Simulation summary

## rutile hafnium oxide
PBE results
remark: doubtful
average distance from the Hf site to its 6 nearest neighbors: 2.107 Å

## ReWSe4, nanosheet, +2.4% biaxial strain in its plane
r2SCAN+rVV10 results
DOS within ~0.2 eV of E_F: 0.320 states/eV per atom

## AlNi3Pd3Fe [#115]
PBE results
total magnetic moment per atom: 0.64 Bohr magnetons per atom

## silica [#70], +1% biaxial strain in the (001) plane
BKS (force field) results
elastic strain energy: 1.197 meV atom⁻¹
average in-plane normal stress (+ tensile, − compressive): 1.396 GPa

## IrTi2HfSi4 [#6], +1.5% biaxial strain in the (001) plane
PBEsol results
cell volume per atom: 14.9 Å^3/atom

## InSbOF5 [#12], +4.5% shear strain between [001] and [010]
PBEsol results
mean nearest-neighbor separation: 1.982 Å
min. F–1NN distance: 1.905 Å
longest F bond length in the first coordination shell: 2.210 Å

## K4AsI [#139]
PET-OMAD-S (machine-learned potential) results
remark: without LO-TO splitting
top zone-centre optical mode: 138 cm^-1

## ordered Hf0.5Zr0.5O2 [#166]
r2SCAN results
cell volume per atom: 10.8 Å^3/atom

## Cu2H2OS [#6], -1.6% biaxial strain in the (001) plane
PBE results
lowest zone-centre optic mode frequency (negative when imaginary): -110.6 cm^-1

## Hg3Se2 [#113]
PBEsol results
enthalpy of formation: -0.01 eV atom⁻¹

## TiSn5N8 [F-43m]
PET-OMAD-S (machine-learned potential) results
enthalpy of formation: -0.16 eV atom⁻¹

## NbZr3O8 [#38]
PBE results
theoretical VBM–CBM gap: 0.00 eV